Hf4Si2CN in P-3m1, no. 164 by PBEsol → single-crystal elastic constant C33 323.4 GPa, single-crystal elastic constant C44 146.1 GPa, Poisson's ratio (Hill) 0.243, longitudinal wave velocity of the polycrystalline aggregate 5.459 km s⁻¹, polycrystalline shear wave velocity 3.179 km s⁻¹, Debye characteristic temperature from elastic data 427.4 K
Ga2Al5N4Bi3 in R3m, no. 160 by r2SCAN → calculated band gap Eg 0.00 eV
BaIrAlO6 in P312, no. 149 by N12 → V/N 14.1 Å^3/atom
C20H8N2S4 in P21, at 1.5 GPa by rVV10 → calculated band gap Eg 1.63 eV